Simulation summary

TiN(111) slab capped by a complete layer of NH in place of the next N plane, Ti atom (in I3Ti; bonded to 3 I, and to 3 N of the surface) of the adsorbed product of the step N-H* + TiI4 → N-TiI3* + HI, surface coverage 1.08 nm⁻²
functional: r2SCAN+rVV10
remark: an idealized termination; the product may have lower forms
shortest Ti–I bond: 2.75 angstrom
longest Ti–I bond: 2.97 angstrom
d_min(Ti_ads–N_surf): 1.91 angstrom
length of the longest bond from titanium to surface nitrogen: 2.16 angstrom
height relative to the topmost heavy atom of the surface before adsorption: 1.3 angstrom